DFT results

GW (G0W0@r²SCAN) gives CsAgC2 (P4/mmm, #123) a theoretical band gap of 4.4 eV.
HSE06 with spin-orbit coupling gives Cs2CuInCl6 (Fm-3m, #225) an excess of the least direct gap over the band gap by HSE06 with spin-orbit coupling of 0.00 eV and a narrowing of HSE06's band gap by spin-orbit coupling of 0.01 eV.
r²SCAN gives lanthanum cobalt manganese oxide (La2CoMnO6) (P21/m, #11) a density of 7.00 g/cm³, an energy above competing phases of 23 meV/atom, a cohesive energy of 6.09 eV/atom and a states at Fermi level of 0.07 per eV per atom.
r²SCAN predicts that MgVO2 (R-3m, #166) has a theoretical band gap of 2.0 eV.
r²SCAN+rVV10 predicts that dilithium hydroxide chloride (Li2(OH)Cl) (Pmma, #51) has a theoretical band gap of 5.9 eV.
r²SCAN gives the (001) facet of α-moly disilicide (I4/mmm, #139) a work function of 4.6 eV. In the lab, MoSi2 (I4/mmm) shows a work function of 4.5 eV (approximate mid-value of reported values).
r²SCAN+U+rVV10 fit to orders, Monte Carlo gives Mn3Fe2O6 (C2/m) (transition: Néel) a Néel temperature by the fit to orders of 381 K.
r²SCAN predicts that La3Pd3ZnP2 (P63/mmc, #194) has an energy of formation of -1.2 eV per atom.
GGA-PBEsol gives Hf3Zr3N (R3, #146) a density of 10.05 g/cm³ and a states at Fermi level of 0.73 per eV per atom.
r²SCAN+rVV10 predicts that B5PSe2S2 (P3m1) has a volume of 14 Å³ per atom.
r²SCAN+rVV10 predicts that Cs4SnF6 (Cm, #8) has an energy of formation of -2.8 eV per atom.
r²SCAN gives KAu4In4 (I4/m, #87) (no spin) an energy of formation of -0.2 eV per atom.
r²SCAN predicts that LiNbCo2H6 (Fm-3m, #225) (no spin) has a volume of 7 Å³ per atom.
HSEsol predicts that antimony(V) chloride (SbCl5) (P63/mmc, #194) has a theoretical least direct gap of 3.28 eV, a theoretical band gap with spin-orbit coupling of 3.26 eV, a density of 2.37 g/cm³ and an energy above competing phases of 11 meV/atom.
GGA-PBEsol gives MgNi3B2 (P6222) a logarithmic mean energy of the phonons that couple of 29.4 meV and a product of λ and the phonons' mean square energy of 183 meV².
GGA-PBE gives manganous sulfide (MnS) (P-43m, #215) a net moment of 1.2 μB per atom.